At the PBE+D3(BJ) level, a sheet of 1T-HfS2 (P-3m1) (4 layers) shows an IP of 6.31 eV.